HSE06 run on (001)-oriented SrSeO₃ surface in #11, 12.5 Å thick layer finished: EA = 1.28 eV
HSE03 run on (100)-oriented CaAl₂Te₄ surface in #125, 12.0 Å thick layer finished: calculated energy band gap = 2.24 eV
HSEsol run on CoCu2 in P2/m finished: net spin moment = 0.70 μ_B/atom
HSE06 run on monoclinic InVO₄ in #12, gold on the indium site (site 1 of 2), 1/4 substitution finished: cell parameter a = 10.26 Å, cell parameter along the b axis = 9.437 Å, cell parameter along the c axis = 7.051 Å, doped-site bond distance d_avg, averaged over the 6 nearest neighbours = 2.178 Å, ΔV_atom/V_atom = -0.071 %
r2SCAN run on (11-20)-oriented Y₂NiAs₂ surface in #194, 6.1 Å thick layer finished: E_vac − E_VBM = 3.87 eV
vdW-DF-cx run on TiPt₄ in #74 finished: D(E) averaged from about 0.2 eV below to about 0.2 eV above EF = 0.669 states/eV per atom
PBEsol run on (110)-oriented RuPtNi₂ surface in #123, 7.4 Å thick layer finished: specific surface energy = 2.72 J m⁻²
LDA run on NaTaOCl4 in C2/m, sheet, 2 layers (remark: doubtful: the cells may differ in a second way, such as a distortion that only some of them made, so their differences needn't come from the stated change) finished: E_vac − E_VBM = 8.10 eV
PBEsol run on ordered YAuSi₀.₅Ge₀.₅ in #8 finished: cell volume per atom = 20.0 Å³/atom
r2SCAN run on MgZrPtPd in F-43m, neutral Pd-on-Pt antisite, 32-atom cell finished: D(E) averaged from about 0.4 eV below to about 0.4 eV above EF = 0.570 states/eV per atom
HSE06 run on (010)-oriented RbBeCl₃ surface in #36, 13.7 Å thick layer finished: calculated smallest direct gap = 6.412 eV
BEEF-vdW run on SrAgTeBr in #129 finished: calculated energy band gap = 1.33 eV
PBEsol run on Ca₂RhZn₃, film, in (10-10) orientation,, about 9 Å thick, orientation given in the ordered crystal's axes, with strontium in place of the outermost calcium finished: work function φ = 2.31 eV
PET-MAD-S 1.6 (machine-learned potential) run on (11-20)-oriented CsClF₆ surface in #166, 8.6 Å thick layer finished: specific surface energy = 0.15 J m⁻²
r2SCAN run on Mg₃ZrCu₄ in #166, scandium on the zirconium site, 1/4 substitution finished: cell parameter a = 4.462 Å, cell parameter along the c axis = 21.90 Å, doped-site bond distance d_avg, averaged over the 8 nearest neighbours = 2.737 Å, ΔV_atom/V_atom = -0.124 %
LDA run on ordered Sn₀.₃₇₅Si₀.₁₂₅Ge₀.₅ in #38, neutral vacancy on the tin sublattice (next to 2 Ge, 1 Si and 1 Sn), 32 atoms per supercell (remark: doubtful: a label or description may not fit the structure that was computed) finished: D(E) averaged from about 0.4 eV below to about 0.4 eV above EF = 0.230 states/eV per atom
rVV10 run on ordered Pb₂CdO₂Br₁.₅Cl₀.₅ in #1 finished: highest zone-center phonon frequency of the computed cell = 451.9 cm⁻¹, E_mix (ref. Pb₂CdO₂Cl₂ and Pb₂CdO₂Br₂, both C2/m) = 1.641 meV atom⁻¹
LDA run on Cr₄Al, film, in (110) orientation,, ~9 Å thick ({310} of the parent cubic lattice), outermost Cr replaced by Mn (remark: doubtful) finished: D(E) averaged from about 0.2 eV below to about 0.2 eV above EF = 0.806 states/eV per atom, spin polarization near EF = 1.90 %, largest single-site spin moment (m_max) = 3.610 μB
PBEsol run on Y₂GeAs in #63 finished: cell volume per atom = 23.0 Å³/atom
PBEsol run on (10-10)-oriented Mg₃PtAl₃Ge₂ surface in #189, 5.8 Å thick layer finished: work function φ = 4.15 eV
r2SCAN run on cubic ZrC, gallium on the zirconium site, 1/16 substitution finished: energy of substitution = 5.98 eV
HSE06 run on Ba5Sr2, (11-20) film, about 10 Å thick ({110} on the underlying cubic axes), with La for the outermost Ba (remark: doubtful: this k-mesh is coarse for a metal) finished: work function φ = 2.75 eV
AM05 run on ordered Sn₀.₂₅Si₀.₂₅Ge₀.₅ in #21, neutral tin-on-germanium antisite defect (site 1 of 2), vs. pure elements, 24 atoms/cell (remark: doubtful: it includes the strain energy of another functional's geometry) finished: E_f = 0.34 eV
EAM (force field) run on Ta₅Mo₄Co in #123 (remark: without LO-TO splitting) finished: maximum zone-center phonon frequency (no LO-TO splitting) = 213 cm⁻¹